When Ni$_{2}$BiS (Pmma) is calculated with r2SCAN meta-GGA, the ρ is 8.15 g/cm³, the signed distance to the hull of all other phases (positive above) is 44 meV/atom, the E$_{coh}$ per atom is 3.87 eV per atom and the density of states at the Fermi energy is 0.52 per eV per atom.
We ran B3LYP on Cu2Se3 (Fdd2) and found that its ρ is 4.86 g/cm³ and its signed distance to the hull of all other phases (positive above) is 124 meV/atom.
When Hf$_{2}$ZrO (Cc) is calculated with r2SCAN meta-GGA, the twice the first moment of the Eliashberg function α²F(ω) in r2SCAN is 104 meV² and the logarithmic average phonon frequency ω$_{log}$ is 16.5 meV.
When In$_{3}$SbS$_{6}$ (P2$_{1}$/m) is calculated with HSE06 with spin-orbit coupling where it matters, at 300 K, the m*$_{DOS}$,e (HSE06) is 0.51 m_e.
When sulvanite Cu$_{3}$NbTe$_{4}$ is calculated with r2SCAN+rVV10, the formation energy from the elements is -0.33 eV per atom.
When BiSc3Te2 (Immm) is calculated with the Boltzmann equation for a metal (r2SCAN, scaled by Ziman's formula, with PBEsol's spin-orbit correction), the phonon contribution to the resistivity at 77 K from Ziman's formula with the r2SCAN functional and any spin-orbit coupling (SOC) correction is 7.75 μΩ cm.
When Zr5As2Te4 (R-3m) is calculated with the Boltzmann equation for a metal (on r2SCAN's electron-phonon coupling, with PBEsol's spin-orbit correction), the electronic mean free path ℓ at T = 300 K from r²SCAN, with any spin–orbit coupling correction included is 4.6 nm, the phonon-limited electrical resistivity at 300 K (r2SCAN, including any spin-orbit correction) is 136.09 μΩ cm, the r2SCAN resistivity of a square wire of width 8 nm at 300 K, including any spin-orbit correction is 129.5 μΩ cm, the τ$_{Drude}$ (300 K, r2SCAN, SOC-corrected where applicable) is 9.7 fs, the resistivity anisotropy ρ$_{max}$/ρ$_{min}$ is 7.50 and the phonon contribution to the resistivity at T = 300 K along the best-conducting axis is 96.77 μΩ cm.
We ran an independent-particle absorption spectrum (r2SCAN, shifted to HSE06's gap) on Ba$_{3}$Ga$_{4}$O$_{9}$ (P-1) (gap: HSE06, wavelength: 589, thickness: 500) and found that its calculated absorption onset relative to the band gap is 0.25 eV, its n at 589 nm is 1.79 and its refractive-index anisotropy at 589 nm is 0.024.
We ran r2SCAN+U on Zn$_{2}$V$_{4}$O$_{9}$ (C2/m) (remark: the magnetic order is undecided) and found that its magnetization M is 0.00 Bohr magnetons per atom.
We ran r2SCAN meta-GGA on BiSc$_{4}$Te$_{3}$ (I4/mmm) and found that its magnetization M is 0.00 Bohr magnetons per atom.
When the (22-1) surface of BeSnAsP (Cc) is calculated with r2SCAN+rVV10 (remark: may be polar), the surface energy γ is 1.17 J/m².
When CdAlBiTe (R3m) is calculated with r2SCAN meta-GGA, the largest eigenvalue of κ$_{lat}$ (r2SCAN, phonon BTE, T = 300 K) is 7.04 W/m-K.
We ran r2SCAN meta-GGA on the (100) surface of Cu4AgSn (F-43m) and found that its work function Φ is 4.38 eV.
We ran HSE06 hybrid DFT on Sc3SbO7 (P21) and found that its volume is 11.5 Å3/atom.
We ran r2SCAN meta-GGA on Ba$_{2}$NiOsO$_{6}$ (P-3m1) and found that its shear modulus μ is 51 GPa and its modulus of elasticity is 136 GPa.
When Zn$_{2}$Al$_{2}$S$_{5}$ (C2) (carriers: electrons) is calculated with PBEsol, with the gap widened to HSE06's, the high-frequency dielectric constant with the band gap corrected to the HSE06 value is 4.7 and the static relative permittivity ε$_{r}$ with the bandgap opened to match HSE06 is 7.7.
When Pb3Zn3V2TeO14 (P321) (gap: HSE06, wavelength: 589, thickness: 500) is calculated with an independent-particle absorption spectrum (r2SCAN, shifted to HSE06's gap), the calculated absorption onset relative to the band gap is 0.45 eV, the n at 589 nm is 2.08 and the refractive-index anisotropy at 589 nm is 0.008. In the lab, Pb3Zn3V2TeO14 (cheremnykhite) shows a refractive index of 1.986 (at 589 nm, least principal value).
When ordered MgSiAs$_{0.5}$P$_{1.5}$ (C2) (temperature: 300, mass of: Mg, mass: 112.4) is calculated with Boltzmann equation in r2SCAN, with Mg's mass set to 112.4, the wave-like tunneling fraction of the lattice thermal conductivity at 300 K from the Boltzmann transport equation in r2SCAN with the mass of one element altered is 0.54 %, the r2SCAN BTE 4ph share of heat-carrying phonon scattering at T = 300 K with mass substitution on one element is 6.9 %, the mean free path Λ$_{50}$ at which the normalized cumulative κ$_{lat}$ reaches 0.5 (r²SCAN BTE, one element's mass modified, T = 300 K) is 326.5 nm, the κ$_{L}$ along a at 300 K (BTE, r2SCAN, one element's mass modified) is 11.57 W/m-K, the κ$_{l}$,b (300 K, BTE, r2SCAN, mass substitution on one element) is 11.86 W/m-K and the κ$_{L}$ along c at 300 K (r2SCAN BTE, mass of one atomic species changed) is 12.36 W/m-K.
We ran Boltzmann equation in r2SCAN on ZnAlAsSe (R3m) and found that its wave-like tunneling fraction of the lattice thermal conductivity at 300 K from the Boltzmann transport equation with r2SCAN is 0.32 %, its κ$_{L}$,max/κ$_{L}$,min at 300 K (r2SCAN, BTE) is 1.21, its smallest eigenvalue of the κ$_{L}$ tensor at 300 K (r2SCAN-BTE) is 15.99 W/m-K, its mean relative phonon linewidth at 300 K (BTE, r2SCAN) is 0.67 % and its mean κ$_{lat}$ at T = 300 K obtained by solving the phonon Boltzmann equation with r2SCAN force constants is 18.20 W/m-K.
We ran r2SCAN meta-GGA on Cu$_{2}$SiSe$_{2}$S (Cmc2$_{1}$) and found that its formation energy from the elements is -0.40 eV per atom.
We ran r2SCAN meta-GGA on Mn$_{2}$InW$_{3}$Se$_{8}$ (Cm) and found that its volume is 22.1 Å3/atom.
We ran r2SCAN meta-GGA on MgAuIn (F-43m) and found that its shear modulus μ is 23 GPa and its modulus of elasticity is 63 GPa.
We ran r2SCAN+U with independent particles and HSE06's gap, at long wavelengths on MgNi$_{4}$O$_{8}$ (R-3m) (gap: HSE06, wavelength: 589, thickness: 200) and found that its n(0) (IPA) is 2.57 and its static birefringence Δn (IPA) is 0.438.
We ran r2SCAN+U on Ni$_{6}$GeO$_{8}$ (Fm-3m) and found that its formation energy from the elements is -1.39 eV per atom.
When CaZn2As2 (P-3m1) is calculated with HSE06 hybrid DFT, the calculated bandgap is 1.23 eV.
When Ti$_{3}$W$_{2}$O$_{12}$ (Pbcn) is calculated with r2SCANh, of the electrons alone, at long wavelengths, the birefringence is 0.058 and the refractive index n is 2.063.
We ran Boltzmann equation in r2SCAN+rVV10, with Mg's mass set to 112.4 on MgGeAs$_{2}$ (magnesium germanium diarsenide) (I-42d) (temperature: 300, mass of: Mg, mass: 112.4) and found that its wave-like tunneling fraction of the lattice thermal conductivity at 300 K from the Boltzmann transport equation in r2SCAN with the mass of one element altered is 1.04 %, its r2SCAN BTE 4ph share of heat-carrying phonon scattering at T = 300 K with mass substitution on one element is 9.9 %, its mean free path Λ$_{50}$ at which the normalized cumulative κ$_{lat}$ reaches 0.5 (r²SCAN BTE, one element's mass modified, T = 300 K) is 203.3 nm, its κ$_{L}$ along a at 300 K (BTE, r2SCAN, one element's mass modified) is 9.85 W/m-K, its κ$_{l}$,b (300 K, BTE, r2SCAN, mass substitution on one element) is 9.85 W/m-K and its κ$_{L}$ along c at 300 K (r2SCAN BTE, mass of one atomic species changed) is 10.10 W/m-K.
When Pd4Au3Ga (I4/mmm) is calculated with r2SCAN+rVV10, the shear modulus μ is 44 GPa and the modulus of elasticity is 122 GPa.
When CuSn2As3 (Cc) is calculated with r2SCAN, Reuss's bound at 300 K, the bulk modulus (Reuss bound) at 300 K calculated with r²SCAN is 60.8 GPa.
When the (111) surface of LaRhGe$_{2}$ (Cmcm) is calculated with r2SCAN meta-GGA, the work function Φ is 4.02 eV.
We ran HSE06 hybrid DFT on orthorhombic CrVO4 (Cmcm) and found that its calculated minimum direct band gap is 3.99 eV.
We ran r2SCAN, from the optical spectrum on Zr$_{2}$RhCu (P2$_{1}$/m) and found that its free-carrier plasma frequency ω$_{p}$ is 3.03 eV.